DFT results

NaCl-type yttrium monotelluride(110) slab, YTe-terminated, with YTe beneath by r²SCAN+rVV10 -> surface energy 0.87 J/m²
hexagonal Al2CuAgO4(10-10) slab [P-6m2], AgO2-terminated, with 2 Al beneath, from the bulk band edges by r2SCAN -> electron affinity 3.58 eV
tetragonal Cu2AgSbS4 [I-42m], antimony monovacancy, in the growth limit that most favours this defect by r²SCAN with HSE06 band edges (remark: further charges may be stable) -> formation energy with Fermi level in mid gap 1.35 eV
cubic ZrPtBa2O6 [Fm-3m], barium-on-platinum antisite by r²SCAN with HSE06 band edges (remark: further charges may be stable) -> transition level above valence band (-1/-2) 0.96 eV, transition level below conduction band (-1/-2) 2.35 eV
hexagonal CuLa3GeS7 [P6_3], germanium monovacancy by HSE06 -> transition level above valence band (0/-2) 1.44 eV, transition level below conduction band (0/-2) 1.26 eV, transition level above valence band (-2/-4) 1.90 eV, transition level below conduction band (-2/-4) 0.81 eV
beta-SnS [Cmcm], (111) surface, ending in SnS over SnS by r²SCAN+rVV10 -> surface energy 0.32 J/m²
HgCd2Te3 [Cmc21], Te on Hg's site by HSE06 -> transition level above valence band (+2/+1) 0.09 eV, transition level below conduction band (+2/+1) 0.97 eV, transition level above valence band (+1/0) 0.25 eV, transition level below conduction band (+1/0) 0.81 eV
monoclinic AlAgGe2O6 [C2/c], fluorine incorporated on the oxygen sublattice, site (0.12, 0.11, 0.69), multiplicity 8, Wyckoff letter f by HSE06 -> transition level above valence band (+1/-1) 2.45 eV, transition level below conduction band (+1/-1) 0.79 eV
MgInAlF6 [P312], (11-20) surface, ending in F over F and F, from the bulk band edges by HSE06 -> ionization potential 7.02 eV
rhombohedral Al8ScY3(0001) slab [R3m], terminated by 3 Al, with Y, Al, Y, 3 Al and Sc beneath by r2SCAN -> work function 4.43 eV
YPd5Ga2 [I4/mmm], (001) surface, ending in Ga over 2 Pd by r2SCAN -> work function 4.37 eV
orthorhombic Au3PtLa4(011) slab [Pmm2], terminated by a half layer of Au, with Au and La beneath by r2SCAN -> work function 3.40 eV